First-principles data

Compound; Symmetry; System; Functional; Remark; Work function [eV]; experimental value
orthorhombic PtSi; -; (010) face, 3.6 Å thick; PBEsol; -; 5.04; PtSi (Pnma): work function 4.97 eV
InSb; Pmmn, orthorhombic; (010) face, 12.2 Å thick; LDA; -; 4.42; InSb (F-43m): work function 4.77 eV (300 K, photoelectric emission)
TlGaSSe; -; arsenic on the sulfur site in a sheet, dopant: As, 25%; LDA; doubtful; 5.80; -
2H-WSSe; P63mc; sheet, 4 layers; rev-vdW-DF2; doubtful; 5.91; -
ZrTi4N5; Immm, orthorhombic; (001) face, 22.8 Å thick; r²SCAN; -; 2.85; -
SrPd2As2; I4/mmm, tetragonal; (100) face, 4.4 Å thick; PBE; -; 3.87; -
NbW2S6; Cm, monoclinic; 2D sheet, 1L; PBE+D3(BJ); -; 5.74; -
MoFe2B4; -; thin film exposing the (001) face, approx. thickness 12 Å, Os instead of the outermost Fe; r²SCAN; -; 5.23; -
CoAg; P-6m2, hexagonal; (11-20) face, 5.4 Å thick; PBE; -; 4.27; -
CoPt; -; (11-20) film, about 8 Å thick ({110} on the underlying cubic axes); PBEsol; -; 4.96; -
PtCoO2; R-3m; (11-20) surface, 5.6 Å film; PBEsol; -; 4.92; -
MnPdTe2; P-3m1; (10-10) surface, 3.6 Å film; PBEsol; -; 4.69; -
Pt3S2Se4; Cm, monoclinic; (010) face, 7.4 Å thick; LDA; -; 5.31; -
PtCo2Si6; Immm; (001) surface, 17.1 Å film; PBEsol; -; 4.97; -
TiNbCN; P4/mmm; (110) surface, 4.4 Å film; PBE; -; 3.06; -
hexagonal NbSi2; -; (0001) face, 8.8 Å thick; PBEsol; -; 4.06; NbSi2 (P6222): work function 4.34 eV
CoCuAl2; P4/mmm, tetragonal; (110) face, 4.0 Å thick; PBE; -; 4.66; -
Ta3Nb2C5; Immm, orthorhombic; (010) face, 4.4 Å thick; PBE; -; 3.46; -
TiSnSe4; P2/m, monoclinic; 2D sheet, 2-layer slab; PBEsol; -; 5.73; -
NiSi; -; thin film exposing the (001) face, approx. thickness 11 Å, Al instead of the outermost Si; PBE; -; 3.96; -
ZrTiC2; R-3m; (11-20) surface, 8.0 Å film; PBE; -; 3.70; -
Ti2SiGe; C2/m, monoclinic; (010) face, 5.4 Å thick; LDA; -; 4.32; -
MgCuAl2; Cmcm, orthorhombic; (001) face, 7.0 Å thick; PBE; -; 3.98; -
Nb5CN4; I4/m, tetragonal; (110) face, 4.9 Å thick; PBEsol; -; 3.51; -